With RPBE+D4, we obtain for B diffusion along the coincidence interface of Rh(111) with two sheets of graphene (lattice-matched at 13:16 surface cells with a 13.9° twist, mismatch strain of -1.6% and -1.6% taken up by graphene) (remark: the same calculation in r2SCAN missed its lab check; an idealized interface; its electronic state is unsure; its dispersion energy is unsure) an E(substitutional B) − E(most stable B state there) of 1.50 eV and an energy difference between interstitial B and the most stable state of B there of 0.00 eV.